Calculated properties

Compound & Space group & Functional & Result \\
\hline
Nb6Ni16Si7 & Fm-3m & r2SCAN & spectral bandwidth of optical hyperbolicity 0.00 eV; C* (CIE L*C*h) 2; lightness L* 80; a* (CIE 1976 L*a*b*) 1; colour coordinate b* 2; minimum plasma energy over polarizations 1.78 eV \\
MoZn$_{7}$ & Fm$\bar{3}$m & r2SCAN & bulk modulus 118 GPa \\
Na$_{2}$Pt$_{3}$Al$_{9}$(110) surface & Cmcm & r2SCAN & E$_{surf}$ 1.25 J/m^2 \\
NaAg3O4 & P2/m & r2SCAN & net magnetic moment μ 0.00 μB/atom \\